hexagonal cesium cadmium chloride [#194] was studied in r²SCAN+rVV10, where its per-atom electron population of the occupied Cs(5p) states equals 6.0, its band center ε_5p − E_VBM of occupied Cs states equals -5.93 eV, its per-atom electron population of the occupied Cd(4d) states equals 10, its band center ε_4d − E_VBM of occupied Cd states equals -6.61 eV, its per-atom electron population of the occupied Cl(3p) states equals 5.7 and its band center ε_3p − E_VBM of occupied Cl states equals -1.20 eV.
Within r2SCAN, Ni2GaGe [P21] is found to have a per-atom electron population of the occupied Ge(4s) states of 1.4, a Ge 4s-band center vs. EF (occupied states) of -9.63 eV, a per-atom electron population of the occupied Ge(4p) states of 2.9 and a Ge 4p-band center vs. EF (occupied states) of -5.03 eV.
Within r2SCAN, Ti₂Cu₄Zn₃ intermetallic [#164] is found to have a per-atom electron population of the occupied Ti(3d) states of 3.2, a Ti 3d-band center vs. EF (occupied states) of -1.94 eV, a per-atom electron population of the occupied Cu(3d) states of 9.7, a Cu 3d-band center vs. EF (occupied states) of -3.55 eV, a per-atom electron population of the occupied Zn(3d) states of 10 and a Zn 3d-band center vs. EF (occupied states) of -7.55 eV.
W9CoAl3C3 [P63/mmc] was studied in r2SCAN, where its per-atom electron population of the occupied C(2p) states equals 3.3 and its C 2p-band center vs. EF (occupied states) equals -5.86 eV.
Within r2SCAN, Pd₃AgBi intermetallic [#11] is found to have a per-atom electron population of the occupied Pd(4d) states of 9.4, a Pd 4d-band center vs. EF (occupied states) of -2.50 eV, a per-atom electron population of the occupied Ag(4d) states of 9.8, an Ag 4d-band center vs. EF (occupied states) of -4.66 eV, a per-atom electron population of the occupied Bi(6s) states of 1.8 and a Bi 6s-band center vs. EF (occupied states) of -11.19 eV.
Within r²SCAN+rVV10, C₇H₄BrF₂NO [#19] is found to have a per-atom electron population of the occupied C(2p) states of 2.5, a band center ε_2p − E_VBM of occupied C states of -5.27 eV, a per-atom electron population of the occupied H(1s) states of 0.7, a band center ε_1s − E_VBM of occupied H states of -6.44 eV, a per-atom electron population of the occupied O(2p) states of 4.7 and a band center ε_2p − E_VBM of occupied O states of -3.11 eV.
CuC₃N₃H₄Br [#2] was studied in r²SCAN+rVV10, where its per-atom electron population of the occupied H(1s) states equals 0.6, its band center ε_1s − E_VBM of occupied H states equals -7.69 eV, its per-atom electron population of the occupied Br(4p) states equals 5.7 and its band center ε_4p − E_VBM of occupied Br states equals -3.06 eV.
Within r2SCAN, MgZn2Ga3 [Cmmm] is found to have a per-atom electron population of the occupied Zn(3d) states of 10, a Zn 3d-band center vs. EF (occupied states) of -7.84 eV, a per-atom electron population of the occupied Ga(4s) states of 1.4, a Ga 4s-band center vs. EF (occupied states) of -6.13 eV, a per-atom electron population of the occupied Ga(4p) states of 2.7 and a Ga 4p-band center vs. EF (occupied states) of -3.94 eV.